First-principles data

compound & case & theory & remark & result \\
\hline
gas-phase reaction of W(CO)5 with CH4 giving the oxidative-addition product WH(CH3)(CO)5 & - & PW6B95-D3(BJ)//ωB97X-D3(BJ) & the same calculation in ωB97M-V missed its lab check on activation energies & activation enthalpy at 298 K (from separated reactants, singlet path) 84.9 kJ/mol \\
gas-phase reaction SiMe3(OMe) + HF → SiMe2F(OMe) + CH4 & - & ωB97M(2)//PBE0-D3(BJ) & not checked against measurements; the barrier from the reactants' complex may be much higher & activation enthalpy at 298 K (one step, from separated reactants) 132.4 kJ/mol \\
homogeneous gas-phase protolytic reaction between Rh(CH2CHCH2)3 and HCOOH producing Rh(CH2CHCH2)2(HCOO) and CH3CHCH2 & - & PW6B95-D3(BJ)//ωB97X-D3(BJ) & the same calculation in ωB97M-V missed its lab check on activation energies; part of the path wasn't followed, so the barrier may be higher & activation enthalpy at 298 K (from separated reactants, singlet path) 54.2 kJ/mol \\
gas-phase reaction WCl5 + NH3 → WCl4(NH2) + HCl & - & PBE0-D3(BJ) & not checked against measurements; spin-orbit coupling is treated only roughly; the barrier from the reactants' complex may be much higher & activation enthalpy at 298 K (one step, from separated reactants) 11.2 kJ/mol; activation entropy at 298 K and 1 bar (one step, from separated reactants) -148 J/(mol K) \\
the gas-phase reaction AsH2(NHMe) → AsH3 + HN=CH2 & - & r²SCAN-D4//PBE0-D3(BJ) & not checked against measurements & activation enthalpy at 298 K (one step) 242.0 kJ/mol \\
abstraction SnCl4(g) + SiH3(g) → SnCl3(g) + SiH3Cl(g) & - & ωB97M-V//ωB97X-D3(BJ) & this method missed its lab check on activation energies & activation enthalpy at 298 K (from separated reactants, doublet path) 3.9 kJ/mol \\
the gas-phase reaction TiMe4 + HF → TiMe3F + CH4 & - & r²SCAN-D4//PBE0-D3(BJ) & not checked against measurements; the reactants first form a complex; the barrier from the reactants' complex may be much higher & activation enthalpy at 298 K (one step, from separated reactants) -18.4 kJ/mol \\
abstraction GaF3(g) + SiH3(g) → GaF2(g) + SiH3F(g) & - & PBE0-D3(BJ)//ωB97X-D3(BJ) & the same calculation in ωB97M-V missed its lab check on activation energies & activation enthalpy at 298 K (from separated reactants, doublet path) -45.9 kJ/mol \\
gas-phase reaction Si(OEt)4 + HF → SiF(OEt)3 + EtOH & - & ωB97M-V//PBE0-D3(BJ) & not checked against measurements; the barrier from the reactants' complex may be much higher & activation enthalpy at 298 K (one step, from separated reactants) 47.2 kJ/mol; Gibbs energy of activation at 298 K and 1 bar (one step, from separated reactants) 92 kJ/mol; Gibbs energy of activation at 500 K and 1 bar (one step, from separated reactants) 122 kJ/mol; Gibbs energy of activation at 700 K and 1 bar (one step, from separated reactants) 153 kJ/mol \\
the gas-phase protolysis TiF4 + CH3OH → Ti(CH3O)F3 + HF & - & ωB97M-V//ωB97X-D3(BJ) & this method missed its lab check on activation energies; the saddle lies below the separated products & activation enthalpy at 298 K (from separated reactants, singlet path) 17.5 kJ/mol \\
gas-phase reaction HfI4 + Si(NH2)4 → Hf(NH2)I3 + SiI(NH2)3 & second reactant: a molecular model of an amino group; surface modeled: silicon nitride & PBE0-D3(BJ)//ωB97X-D3(BJ) & not checked against measurements; the saddle lies below the separated products; another of the model's groups binds in the highest saddle, which may lie too low & activation enthalpy at 298 K (from separated reactants, singlet path) -58.0 kJ/mol \\
gas-phase reaction SiBr3N(CH3)2 → CH3NCH2 + SiHBr3 & - & ωB97M-V//PBE0-D3(BJ) in PySCF & this method missed its lab check on main-group barriers & activation enthalpy at 298 K (one step) 309.1 kJ/mol \\